Simulation summary

Zr-Co-Ru compound Zr₄Co₃Ru [Pmmm, No. 47]
functional: r²SCAN
average Bader volume per Zr atom: 14.1 Å³
average Bader volume per Co atom: 18.4 Å³
average Bader volume per Ru atom: 22.4 Å³

Pd6Sn2As [P-62m]
functional: r²SCAN
average Bader volume per Pd atom: 17.0 Å³
average Bader volume per Sn atom: 16.4 Å³
average Bader volume per As atom: 14.2 Å³

Y₄SnTe₃ (yttrium tin telluride) [Cmmm, No. 65]
functional: r2SCAN+rVV10
average Bader volume per Y atom: 17.3 Å³
average Bader volume per Sn atom: 41.9 Å³
average Bader volume per Te atom: 41.3 Å³

C₈KO₈Y [P4/mcc, No. 124]
functional: r²SCAN
average Bader volume per K atom: 19.8 Å³
average Bader volume per Y atom: 12.3 Å³
average Bader volume per C atom: 7.3 Å³
average Bader volume per O atom: 15.8 Å³

Pd-Au-In compound Pd₉AuIn₂ [P4/mmm, No. 123]
functional: r²SCAN
average Bader volume per Pd atom: 15.9 Å³
average Bader volume per Au atom: 17.4 Å³
average Bader volume per In atom: 14.4 Å³

Cu-Ga compound CuGa₃ [Immm, No. 71]
functional: r²SCAN
average Bader volume per Cu atom: 14.5 Å³
average Bader volume per Ga atom: 17.4 Å³

Y-Mg-Au compound YMg₅Au₆ [P2/m, No. 10]
functional: r²SCAN
average Bader volume per Y atom: 14.2 Å³
average Bader volume per Mg atom: 5.9 Å³
average Bader volume per Au atom: 29.9 Å³

Li-Sc-Ru compound LiSc₃Ru₂ [P4/mmm, No. 123]
functional: r²SCAN
average Bader volume per Li atom: 4.4 Å³
average Bader volume per Sc atom: 16.8 Å³
average Bader volume per Ru atom: 29.0 Å³